Calculated properties

optB88-vdW//rev-vdW-DF2 run on dissociation of adsorbed RhF6 into adsorbed RhF5 and F on B-precovered Rh(111) (23.8 B atoms per nm²), 1.01 nm² of surface per periodic cell (remark: the same calculation in rev-vdW-DF2 missed its lab check on clean surfaces' barriers; the layer has a lower arrangement that the search missed; the surface itself rearranges; counts from the reactant's rearranged layer) finished: saddle-point energy with respect to the gaseous reactant = -7.40 eV
rev-vdW-DF2 run on reaction Ru(tmm)(CO)3* → Ru(CH2C(CH)CH2)(CO)3* + H* on Ru(10-15) precovered with 2.4 tmm per nm², 1.69 nm² cell, tmm: trimethylenemethane (remark: this method missed its lab check on clean surfaces' barriers; the barrier may be far too high, as the path may not begin at the reactant's lowest pose) finished: saddle-point energy with respect to the gaseous reactant = -2.48 eV, ΔEa,app (covered − clean), with gas-phase reference states = 1.58 eV
r²SCAN+rVV10//rev-vdW-DF2 run on reaction HCOOH* → HCO* + OH* on Ir(211) precovered with 1.6 (MeCp) per nm², 1.82 nm² of surface per periodic cell (remark: the same calculation in rev-vdW-DF2 missed its lab check on clean surfaces' barriers; any barrier to entering the layer is left out) finished: saddle-point energy with respect to the gaseous reactant = -0.90 eV
RPBE//rev-vdW-DF2 run on conversion of surface-bound NH3 to surface-bound NH2 and one H adatom on Mo(110) with acac preadsorbed at an areal density of 2.3 nm⁻², 1.75 nm² cell, acac: acetylacetonate (remark: the layer has a lower arrangement that the search missed; any barrier to entering the layer is left out) finished: saddle-point energy with respect to the gaseous reactant = 0.54 eV
RPBE//rev-vdW-DF2 run on the reaction SiCl4* → SiCl3* + Cl* on Co/Si-terminated CoSi(100) precovered with 1.9 (Cp) per nm², 1.56 nm² cell (remark: any barrier to entering the layer is left out; DFT didn't follow the whole path) finished: saddle-point energy with respect to the gaseous reactant = 1.00 eV
RPBE//rev-vdW-DF2 run on reaction Cu(Me-amd)* → Cu* + Me-amd* on Al-terminated θ-CuAl2(001) precovered with 21.9 Cu per nm², 1.46 nm² cell, Me-amd: N,N'-dimethylacetamidinate (remark: the layer has a lower arrangement that the search missed; the barrier may be too high, as the path starts above the reactants' lowest state; the surface itself rearranges; counts from the reactant's rearranged layer; the top may be too high, as its layer is in a higher form than the reactant's; the layer is metastable) finished: saddle-point energy with respect to the gaseous reactant = -2.04 eV
RPBE//rev-vdW-DF2 run on reaction Sc(acac)3* → Sc(acac)2* + acac* on Al/Sc-terminated Al3Sc(111) precovered with 15.3 Al per nm², 2.03 nm² cell, acac: acetylacetonate (remark: the barrier may be far too high, as the path may not begin at the reactant's lowest pose; the surface itself rearranges; DFT didn't follow the whole path) finished: saddle-point energy with respect to the gaseous reactant = 1.35 eV
rev-vdW-DF2 run on surface reaction SiHCl3* → SiCl3* + H* on silicon-terminated tetragonal MoSi2(112) precovered with 1.8 C6H6/nm², 1.65 nm² of surface per periodic cell (remark: this method missed its lab check on clean surfaces' barriers; any barrier to entering the layer is left out; only an estimate, as no saddle converged) finished: saddle-point energy with respect to the gaseous reactant = -0.11 eV
optB88-vdW//rev-vdW-DF2 run on Ti(CH3)Cl3* → Ti(CH2)Cl3* + H* on the Si-terminated C54 TiSi2(111) surface with 17.6 H/nm² preadsorbed, 1.36 nm² of surface per periodic cell (remark: the same calculation in rev-vdW-DF2 missed its lab check on clean surfaces' barriers; the layer has a lower arrangement that the search missed; the surface itself rearranges; the layer rearranges into a higher form than its reference, and a lower one may exist; the search may have missed a lower arrangement of the layer; may include a further rebuilding of the surface) finished: saddle-point energy with respect to the gaseous reactant = 0.93 eV
r²SCAN+rVV10//rev-vdW-DF2 run on reaction CH4* → CH3* + H* on Ru/Si-terminated CsCl-type RuSi(110) precovered with 8.2 CH3 per nm², 0.97 nm² of surface per periodic cell (remark: the same calculation in rev-vdW-DF2 missed its lab check on clean surfaces' barriers; the barrier may be too high, as the path starts above the reactants' lowest state; the surface itself rearranges; the layer rearranges into a higher form than its reference, and a lower one may exist) finished: saddle-point energy with respect to the gaseous reactant = 1.76 eV, ΔEa,app (covered − clean), with gas-phase reference states = 0.89 eV
rev-vdW-DF2 run on MoF5–F bond-breaking step MoF6* → MoF5* + F* on Si-terminated Mo3Si(110) with 5.9 CH3 nm⁻² preadsorbed, 1.35 nm² of surface per periodic cell (remark: this method missed its lab check on clean surfaces' barriers; the layer rearranges into a higher form than its reference, and a lower one may exist; any barrier to entering the layer is left out; DFT didn't follow the whole path) finished: saddle-point energy with respect to the gaseous reactant = -1.10 eV
optB88-vdW//rev-vdW-DF2 run on reaction Ni(acac)2* → Ni(CH3C(O)CC(CH3)O)(acac)* + H* on Al/Ni-terminated NiAl(110) precovered with 3.0 C2H5 per nm², 1.64 nm² cell, acac: acetylacetonate (remark: the same calculation in rev-vdW-DF2 missed its lab check on clean surfaces' barriers; any barrier to entering the layer is left out) finished: saddle-point energy with respect to the gaseous reactant = -0.24 eV
rev-vdW-DF2 run on SiH2Cl–Cl bond-breaking step SiH2Cl2* → SiH2Cl* + Cl* on Si-terminated NbSi2(10-12) with 3.9 N(CH3)2 nm⁻² preadsorbed, 1.53 nm² of surface per periodic cell (remark: this method missed its lab check on clean surfaces' barriers; the barrier may be far too high, as the path may not begin at the reactant's lowest pose; the layer rearranges into a higher form than its reference, and a lower one may exist; getting through the layer probably has a higher barrier; the saddle is mainly another motion than the bond's breaking; further bonds break past the saddle) finished: saddle-point energy with respect to the gaseous reactant = 0.10 eV